The neutral titanium vacancy (VTi) (site 2 of 2) in S4 Sn1 Ti1 [P3m1] (36-atom supercell, referenced to the pure elements) was studied in MACE-MPA-0+D3(BJ) (machine-learned potential), where its E_form equals 5.06 eV.

The neutral magnesium vacancy (VMg) (next to 4 Ag and 4 Mg) in Ag1 La1 Mg2 [F-43m] (64-atom supercell, referenced to the pure elements) was studied in r2SCAN+SOC (remark: doubtful: it includes the strain energy of another functional's geometry), where its E_form equals 1.66 eV.

A neutral calcium interstitial (Ca_i) in Ca2 Ir3 O8 [R-3m] (26-atom supercell, referenced to the pure elements) was studied in PET-OMat-S (machine-learned potential), where its E_form equals -2.18 eV.

The neutral tantalum vacancy (VTa) in ordered Ta0.5Nb0.5W [Fm-3m] (32-atom supercell, referenced to the pure elements) was studied in BEEF-vdW (remark: doubtful: it includes the strain energy of another functional's geometry), where its E_form equals 4.82 eV.

Within DFT-r2SCAN, neutral platinum on the gallium site (PtGa) in Ba1 Ga2 Pt2 [I4/mmm] (25-atom supercell, referenced to the pure elements) is found to have an E_form of 0.86 eV.

Within DFT-PBEsol, the neutral sulfur vacancy (VS) in Cd3 Mg3 S1 Te5 [P3m1] (48-atom supercell, referenced to the pure elements) is found to have an E_form of 2.46 eV.

Within DFT-r2SCAN, a neutral B-on-Zn antisite in ZnB2CrO6 [R-3] (40-atom cell, from the pure elements) is found to have an E_form of -0.18 eV.

The neutral copper vacancy (VCu) in Cu1 Rh2 Zr1 [Fm-3m] (32-atom supercell, referenced to the pure elements) was studied in WC (remark: doubtful: it includes the strain energy of another functional's geometry), where its E_form equals 1.73 eV.

Neutral arsenic on the gallium site (AsGa) (site 2 of 2) in ordered Ga0.375Al0.625As [Cm] (64-atom supercell, referenced to the pure elements) was studied in PET-OMAD-S (machine-learned potential), where its E_form equals 1.77 eV.

Within r2SCAN+D4, the neutral tellurium vacancy (VTe) (site 1 of 4) in Mg1 S2 Te2 Zn3 [P3m1] (48-atom supercell, referenced to the pure elements) is found to have an E_form of 3.26 eV.

Within DFT-HSE06, a neutral N interstitial in Fe6Al2B [P-62m] (27-atom cell, from the pure elements) (remark: doubtful: it includes the strain energy of another functional's geometry) is found to have an E_form of 1.28 eV.

Within SevenNet-l3i5 (machine-learned potential), the neutral strontium vacancy (VSr) in Ge3 Pd1 Sr1 [I4mm] (25-atom supercell, referenced to the pure elements) is found to have an E_form of 2.79 eV.

The neutral nickel vacancy (VNi) (next to 8 Mo and 4 W) in ordered W1.5Mo1.5Ni [P4mm] (32-atom supercell, referenced to the pure elements) was studied in DFT-HSE06 (remark: doubtful: it includes the strain energy of another functional's geometry), where its E_form equals 2.97 eV.

Within r2SCAN+rVV10, the neutral silicon vacancy (VSi) (site 1 of 2) in ordered Sn0.6Si0.4 [Imma] (supercell size: 30 atoms, chemical potential limit: Sn-rich) (remark: doubtful: a label or description may not fit the structure that was computed) is found to have an E_form of 0.95 eV.

The neutral fluorine vacancy (VF) (site 3 of 3) in a sheet of F8 Hf1 Sn2 (33-atom supercell, referenced to the pure elements) was studied in SevenNet-l3i5 (machine-learned potential), where its E_form equals 4.01 eV.

Within PET-MAD-S 1.6+D3(BJ) (machine-learned potential), the neutral germanium vacancy (VGe) (3-fold site) in a sheet of Ge2 O3 (supercell size: 30 atoms, chemical potential limit: Ge-rich) is found to have an E_form of 3.63 eV.

Within DFT-PBEsol, a neutral Ag vacancy (next to 12 Ag) in Au3Ag5In4 [P3m1] (48-atom cell, from the pure elements) is found to have an E_form of 1.11 eV.

Neutral interstitial copper (Cu_i) in Mg1 Pb7 Se8 [P-1] (32-atom supercell, referenced to the pure elements) was studied in DFT-HSE06 (remark: doubtful: it includes the strain energy of another functional's geometry), where its E_form equals 1.34 eV.

Within DFT-PBEsol, neutral zinc on the silver site (ZnAg) in Ag1 Cu2 Sc4 Zn1 [R-3m] (32-atom supercell, referenced to the pure elements) is found to have an E_form of -0.20 eV.

Within DFT-r2SCAN, the neutral aluminum vacancy (VAl) (site 3 of 5) in Al5 As4 Ga3 P4 [R3m] (48-atom supercell, referenced to the pure elements) is found to have an E_form of 5.34 eV.

Within DFT (LDA), neutral interstitial oxygen (O_i) in Ag3 Bi3 Ga1 S8 [R-3m] (30-atom supercell, referenced to the pure elements) (remark: doubtful: it includes the strain energy of another functional's geometry) is found to have an E_form of -1.22 eV.

The neutral selenium vacancy (VSe) (site 5 of 5) in S2 Se5 Zn7 [Cm] (42-atom supercell, referenced to the pure elements) was studied in WC (remark: doubtful: it includes the strain energy of another functional's geometry), where its E_form equals 3.41 eV.

Within DFT-r2SCAN, a neutral nitrogen interstitial (N_i) in Hf5 N5 Sc1 [P-1] (33-atom supercell, referenced to the pure elements) (remark: doubtful) is found to have an E_form of -3.77 eV.

Within SCAN+rVV10, a neutral selenium interstitial (Se_i) in As1 Cu3 Se4 [Pmn2_1] (32-atom supercell, referenced to the pure elements) (remark: doubtful: it includes the strain energy of another functional's geometry) is found to have an E_form of 1.43 eV.